Calculations on free-standing rs-ZnO(110) (bulk space group Fm-3m, thickness of 10 cation layers) (2×2 cell, with 3 H2O taken up on each face per 51 Å² cell) with r²SCAN+rVV10 (remark: not checked against measurements) yield a mean surface M–(μ_4-O) bond distance of 1.97 Å, a mean Bader charge qB of μ_4-O at the surface of -1.27 e, an average bond length d_avg between surface OH and its 2 coordinating cations of 2.01 Å, a ⟨q_Bader⟩ of μ_2-OH at the surface of -0.68 e, an average bond length d_avg between surface OH and its 3 coordinating cations of 2.06 Å and a ⟨q_Bader⟩ of μ_3-OH at the surface of -0.66 e. With DD-PBE0 on HSE06 geometries, we obtain for nickel replacing silicon in sinoite (Si2N2O) (charge -1, spin 3/2, about C1 symmetry, nucleus: Si with 1 O at 1.59 Å and 3 N at 1.73 to 1.74 Å, 3.15 Å from the atom with the most spin) (remark: the isotropic part lacks core polarization) a ²⁹Si a_iso of -4.47 MHz and an anisotropic part b of the silicon-29 hyperfine interaction (where A∥ = a + 2b) of -0.99 MHz. With r²SCAN+rVV10, we obtain for an isolated Ta adatom on fully H-terminated diamond(111), one H per top C atom (remark: this method missed its lab check on metal adatoms) an adatom adsorption energy, E_ads = E(slab+atom) − E(slab) − E(atom) of -0.319 eV. With DFT-r2SCAN, we obtain for Mn-doped 3C-SiC (F-43m) with 3.12% of the C sites substituted (1.5×10²¹ cm⁻³) (periodic array of neutral dopants, at the undoped r2SCAN lattice, site symmetry m, no spin-orbit coupling) (remark: not checked against measurements; another form is close in energy, and other methods may prefer it) a change in energy on doping of the lowest minority-spin level arising from the splitting of the conduction band edge of -0.738 eV, a minority-spin CB edge spectral weight in the lowest split component of 10 %, a doping-induced shift of the second-lowest level of the split conduction band edge (minority spin) of -0.385 eV, a host CBM character of the second-lowest CBM-derived minority-spin level of 14 %, a change on doping of the energy of the third-lowest level split off the conduction band edge, minority-spin channel of 0.013 eV and a spectral weight of the third-lowest CBM-derived level (minority spin) of 29 %. Calculations on the complex formed by the hydrogen interstitial and magnesium replacing titanium in tetragonal SrTiO3 (charge 0, spin 1/2, about C1 symmetry, nucleus: O with 2 Ti at 1.95 to 1.98 Å and 3 Sr at 2.61 to 2.77 Å, 2.68 Å from the atom with the most spin) with DFT-HSE06 (remark: this charge is never the stable one; some of the distortion may be the host's own) yield a PAW-sphere p spin population of the atom of 0.048 electrons. With r²SCAN+rVV10, we obtain for the ligand transfer F* + BBr3 → Br* + BFBr2, which hands Br to a top Al atom (originally bonded to 4 F and 2 O) on amorphous-state AlOF (1.39 nm² cell) (remark: one site of one small amorphous model; the starting site has a lower form) a ZPE correction to the adsorption energy before reaction of 0.03 eV and a zero-point vibrational energy correction to the overall reaction energy, separated reactants to separated products of 0.01 eV. Calculations on zirconium replacing silicon in cubic Mo3Si in No. 223 with optB86b-vdW on r²SCAN geometries (remark: not checked against measurements) yield a heat of solution of zirconium (references: bulk Zr and bulk Si) of 2.44 eV. Calculations on a Cl atom (in Cl2Si; bonded to Si; one of 2 alike) of reacted SiCl4 (split into Cl2Si (on N) and 2 × Cl (on Si)) on bare (10-10) face of beta-Si3N4 (coverage 0.76 per nm²) with r²SCAN on r²SCAN+rVV10 geometries (remark: other products may be lower) yield a Bader atomic charge q(Cl) in the electronic ground state of -0.74 e, a net Bader charge of the core-ionized chlorine atom, core-hole charge included of 0.02 e and an increase in the adsorbate's Bader electron population with the core hole (an overestimate of the charge transfer) of 0.19. Calculations on a t-HfO2 (101) slab in vacuum (P42/nmc, 6 cation layers) (indexed on a 3.6 × 3.6 × 5.2 Å cell, with 2 H2O taken up on each face, doped with 2 La for Hf and 1 O vacancy per 45 Å² cell, dopants in the outermost cation layer at the face with the lower vacuum level before doping) with r²SCAN on r²SCAN+rVV10 geometries (remark: not checked against measurements; includes the doped film's leaving its phase; includes a lasting rearrangement of the host) yield a reaction energy for La doping that consumes hexagonal La2O3 and yields monoclinic HfO2 of -0.759 eV per La. With r²SCAN ΔSCF on r²SCAN+rVV10 geometries, we obtain for an O atom (bonded to H and O) of intact adsorbed H2O2 on pristine In0.5Ga0.5As(110) (coverage 0.69 per nm²) (remark: not checked against measurements; the alloy is an ordered stand-in; at best metastable, as a reacted form is lower; less sure, as electrons probably drifted into a level that the hole pulls down) a BE(O 1s) − BE(O 1s of O bonded to H and O in gaseous H2O2) of -3.16 eV and a ΔE_final O 1s vs. O bonded to H and O in H2O2 vapour of -3.85 eV. With DFT-PBEsol, we obtain for HfO2 in the orthorhombic Pbcn structure with 6.25% Al and 6.25% Ta substitution on the cation sublattice (clamped to the polar phase's (001) plane at -2% biaxial strain, in its own lowest orientation, one quasi-random Hf28Al2Ta2O64 cell) (remark: not checked against measurements) an energy relative to the polar o-phase (Pca2_1) film of -7.8 meV per formula unit. Calculations on the complex formed by magnesium replacing aluminum and gallium replacing aluminum in wurtzite AlN (charge 0, spin 1/2, about Cs symmetry, nucleus: Al with 4 N at 1.88 to 1.89 Å, 2.89 Å from the atom with the most spin) with r²SCAN on HSE06 geometries (remark: the isotropic part lacks core polarization) yield an isotropic ²⁷Al HFCC of 2.23 MHz and a ²⁷Al dipolar hyperfine coupling b (A∥ = a_iso + 2b) of 0.38 MHz.